Crystal; Symmetry; Case; Method; Calculated Eg (direct) [eV]
Sc3In2GaN6; P3m1; +1.12% shear strain between [1-100] and [0001]; GW (G0W0@HSE06); 2.492